Computed values

* Y3RuPt2 (P4/mmm): r²SCAN Vzz at the Pt nucleus -5.68 ×10²¹ V/m², electric field gradient asymmetry η at the platinum nucleus 0.00
* CaFeSi (No. 67): r²SCAN+rVV10 D(EF) 0.097 per eV per atom
* Y2IrPtGa4 (No. 38): r²SCAN Vzz at the Ir nucleus 11.1 ×10²¹ V/m², electric field gradient asymmetry η at the iridium nucleus 0.35, absolute value of the nuclear quadrupole coupling constant of iridium 219 MHz, maximum iridium nuclear quadrupole resonance (NQR) frequency 112 MHz, Vzz at the Pt nucleus 16.3 ×10²¹ V/m², electric field gradient asymmetry η at the platinum nucleus 0.02
* beta-InSe (No. 194): r²SCAN + SOC (remark: The undoped crystal's own electrons and holes change the coefficient by 10 μV/K or more up to 10¹⁸ per cm³ at 900 K, and the second set's often at heavier doping and lower temperature too. Those values hang on the gap, and on giving electrons and holes the same relaxation time. r2SCAN usually makes a gap too narrow. HSE06 gives these bands a gap of 1.18 eV) intrinsic Seebeck coefficient along the c axis at 900 K -25 μV/K
* Sr5Ti2N6 (C2/c), Al on Ti's site, in the growth that favours it most: r²SCAN with HSE06 band edges formation energy (EF = Eg/2) 0.58 eV
* CuAuBi (P-3m1), 197Au Mössbauer spectrum: r²SCAN+rVV10 QS(Au) -0.94 mm/s, Vzz at the Au nucleus -8.83 ×10²¹ V/m², electric field gradient asymmetry η at the gold nucleus 0.00
* MoSe2 on BiTeBr: r²SCAN+rVV10 (remark: unreliable, as it has next to no gap) interface dipole (ID) -0.025 eV
* NaPdTeO6 (No. 163): HSE06 calculated E_gap 0.4 eV
* Ga4GeSb2Te (I-42m), Ga vacancy: HSE06 E(-2/-3) - E_VBM 0.62 eV, E_CBM - E(-2/-3) 0.29 eV
* PtF4 (No. 43): r²SCAN √⟨u_a²⟩ of Pt at 298 K 0.080 Å, rms vibrational amplitude of Pt in the b direction at 298 K 0.079 Å, r.m.s. amplitude of thermal vibration of Pt along the c-axis at T = 298 K 0.096 Å, √⟨u_a²⟩ of F at 298 K 0.125 Å, rms vibrational amplitude of F in the b direction at 298 K 0.123 Å, r.m.s. amplitude of thermal vibration of F along the c-axis at T = 298 K 0.120 Å
* anatase TiO2, O_i center: r²SCAN with HSE06 band edges (remark: further charges may be stable) E(+3/0) - E_VBM 1.11 eV, E_CBM - E(+3/0) 2.53 eV
* Ge-I, Ru_Ge center: HSE06 (remark: further charges may be stable) zero-phonon line (ZPL) for hole capture at q = -1 0.57 eV, reorganisation energy λ for hole capture by a centre of charge -1 0.22 eV, avg. phonon energy (h⁺ capture at q = -1) 22 meV, Huang–Rhys factor S (lower bound, hole capture, q = -1) 10.2, classical nonradiative hole-trapping barrier (defect charge -1 before capture) 0.13 eV, luminescence band maximum for radiative capture of a hole by the defect with charge -1 0.34 eV